Ti$_2$LiO$_4$ spinel (100) / DFT-r2SCAN (remark: on (100), S next to Li, H to O) / barrier to splitting adsorbed H2S in r2SCAN 0.08 eV / transition-state energy for splitting H2S in r2SCAN -0.47 eV
Pd3SiTe5 (P31m), (0001) surface / DFT-r2SCAN (remark: on the first side of (0001), S next to Si, H to Te) / barrier to splitting adsorbed H2S in r2SCAN 0.26 eV / transition-state energy for splitting H2S in r2SCAN -0.17 eV / energy of H2S's fragments side by side in r2SCAN -0.47 eV
Sn$_3$NiCo (0001) (P$\bar{3}$m1, trigonal) / DFT-r2SCAN (remark: on (0001), S next to Sn, H to Ni) / barrier to splitting adsorbed H2S in r2SCAN 0.42 eV / barrier to splitting gaseous H2S in r2SCAN 0.28 eV / energy of H2S's fragments side by side in r2SCAN -0.61 eV / transition-state energy for splitting H2S in r2SCAN 0.28 eV
Pd$_6$Mg$_5$Si (010) (Cmmm, orthorhombic) / DFT-r2SCAN (remark: on (010), S next to Mg, H to Pd) / barrier to splitting adsorbed H2S in r2SCAN 0.13 eV / transition-state energy for splitting H2S in r2SCAN -0.22 eV